Compound; Case; Theory; Remark; Result
clean W(110); "reaction Hf(NMe2)4 → Hf(NMe2)3* + NMe2* (Hf(NMe2)4 = tetrakis(dimethylamido)hafnium) at a full inhibitor layer of 2,2,6,6-tetramethyl-3,5-heptanedione (enol) (bound by Hthd → C11H19O2* + ½ H2; 1.3 per nm²), 1.48 nm² surface unit cell, gas-phase pressure of 10 Pa"; transition-state theory on r2SCAN+rVV10; "not checked against measurements; the product can fall back, so it assumes a further step that takes 1 s; with estimated vibrations"; "log10 of the net rate per site in s⁻¹, ignoring competing reactions (150 °C) -19.5; log10 of the net rate per site in s⁻¹, ignoring competing reactions (250 °C) -19.6; log10 of the net rate per site in s⁻¹, ignoring competing reactions (350 °C) -19.6"
InGaZnO4 (amorphous, quench rate = 270 K/ps); O atom (neighbours Ga at 1.84 Å (which has 4 O), In at 2.05 Å (4 O), In at 2.20 Å (6 O)), undefected host, quenched structure no. 2, broadening width 1 eV, energies corrected to reproduce the experimental peak in ZnO; r2SCAN with half a core hole; "not checked against measurements; a learned potential made the glass"; "peak cross-section of the O K-edge absorption (1st of 3 peaks) 1.04 Mb; peak cross-section of the O K-edge absorption (2nd of 3 peaks) 1.01 Mb; peak cross-section of the O K-edge absorption (3rd of 3 peaks) 0.44 Mb"
amorphous ZrO2 on amorphous Al2O3; "O atom (bonded to 1 Al at 1.88 Å and 2 Zr at 2.05 to 2.14 Å; 2.8 Å from the defect's centre; 1.7 Å into the amorphous ZrO2 from the interface) at an O vacancy (charge +2; 3.1 Å into the amorphous ZrO2 from the interface) in a stack"; PBEsol ΔSCF on HSE06 geometries; "atoms' shifts narrowly missed their lab check; one small model of the interface; includes a wider rearrangement of the stack"; "core-level O 1s binding-energy shift (relative to the mean line inside the amorphous ZrO2 without the defect) 1.10 eV; initial-state part of the O 1s shift (relative to the mean line inside the amorphous ZrO2 without the defect) 0.74 eV; final-state (screening) part of the O 1s shift (relative to the mean line inside the amorphous ZrO2 without the defect) 0.36 eV"
a-In–Ga–Zn–O with cation ratio In:Ga:Zn = 3:1:2; "O atom (bonded to 3 In; to 3 In and 1 Zn without the defect; 2.11 Å from the defect) at an O vacancy holding one H (charge -1; as H on metal; the missing O was bonded to 2 In, 1 Ga and 1 Zn; nearest metals Zn at 1.9 Å, Ga at 2.0 Å, In at 2.1 Å, In at 2.4 Å and Ga at 3.4 Å)"; r²SCAN; "not checked against measurements; a learned potential made the glass; it may ionize in a larger cell; metals trap two of the electrons, and in HSE06 such forms are almost never as stable as charge +1; without the cell's charged background, about 0.2 eV higher per unit of positive charge; with the core hole its sign may differ"; "initial-state O 1s binding-energy shift (relative to its element's mean in the defect-free film) -0.23 eV; initial-state O 1s binding-energy shift (relative to the same atom without the defect) -0.33 eV"
HBr adsorbed on fluorinated β-Ga2O3(010), with 2.9 terminal F and 8.7 bridging F per nm²; coverage 0.73 per nm², intact; RPBE-D3//r2SCAN+rVV10; "not checked against measurements; the surface is metastable, as it has a lower form; at best metastable, as a reacted form is lower in r2SCAN+rVV10"; adsorption energy (negative if bound) -0.50 eV
gas-phase silylation Ti(N(CH3)2)3Cp + SiH4 → Ti(N(CH3)2)2(SiH3)Cp + HN(CH3)2; -; transition-state theory with Eckart tunneling on r2SCAN-D4//ωB97X-D3(BJ); not checked against measurements; "log10 of the rate constant in cm³ molecule⁻¹ s⁻¹ (100 °C, high-pressure limit) -30.3; log10 of the rate constant in cm³ molecule⁻¹ s⁻¹ (200 °C, high-pressure limit) -26.7; log10 of the rate constant in cm³ molecule⁻¹ s⁻¹ (300 °C, high-pressure limit) -24.4; log10 of the rate constant in cm³ molecule⁻¹ s⁻¹ (400 °C, high-pressure limit) -22.7"
GaOBr → GaBr + O (gas phase); -; CCSD(T)//ωB97X-D3(BJ); not checked against measurements; bond dissociation energy at 0 K 3.22 eV
a-In–Ga–Zn–O with cation ratio In:Ga:Zn = 1:1:4; "O atom (bonded to 1 In and 3 Zn; 3.59 Å from the defect) at an O vacancy holding one H (charge -1; as H on metal; the missing O was bonded to 1 In, 1 Ga and 1 Zn; nearest metals Ga at 2.0 Å, In at 2.1 Å, Zn at 2.4 Å, In at 3.2 Å and Zn at 3.5 Å)"; r²SCAN; "not checked against measurements; a learned potential made the glass; it may ionize in a larger cell; metals trap two of the electrons, and in HSE06 such forms are almost never as stable as charge +1; without the cell's charged background, about 0.2 eV higher per unit of positive charge; with the core hole its sign may differ"; "initial-state O 1s binding-energy shift (relative to its element's mean in the defect-free film) -0.09 eV; initial-state O 1s binding-energy shift (relative to the same atom without the defect) -0.09 eV"
5-layer stack of BN in Ab Bc Ca Bc Cb stacking; anion positions in capital letters, lowest atomic plane first; LDA; "not checked against measurements; the LDA lacks long-range dispersion"; interlayer binding energy (per interface) 10.22 meV/Å²
monoclinic HfO2; v_{Hf}, charge -1, spin 1/2, about C1 symmetry, nucleus: O with 2 Hf at 1.91 to 1.96 Å, 2.55 Å from the atom with the most spin; HSE06; the state is in doubt; net p spin on the atom (in its PAW sphere) 0.019 electrons
bond scission of adsorbed CH2C(C)C(CH2)CH2 that gives CH2CCH2* and CH2CC* on the Al-terminated (100) surface of RuAl; -; harmonic transition-state theory on r2SCAN+rVV10//rev-vdW-DF2; the same calculation in rev-vdW-DF2 missed its lab check on barriers; "log10 of the forward rate constant in s⁻¹ (200 °C) -2.6; log10 of the forward rate constant in s⁻¹ (300 °C) 0.3; log10 of the forward rate constant in s⁻¹ (400 °C) 2.3; log10 of the backward rate constant in s⁻¹ (300 °C, per site at unit coverages) 5.9"
the gas-phase reaction CH3CH2OH + SiH(OSiH3)3 → H2 + Si(OSiH3)3(OCH2CH3); "second reactant: a molecular model of a hydride; surface modeled: silica"; transition-state theory with Eckart tunneling on ωB97M-V//ωB97X-D3(BJ); not checked against measurements; "log10 of the reaction probability per collision (100 °C, high-pressure limit) -21.2; log10 of the reaction probability per collision (200 °C, high-pressure limit) -18.1; log10 of the reaction probability per collision (300 °C, high-pressure limit) -16.0; log10 of the reaction probability per collision (400 °C, high-pressure limit) -14.5"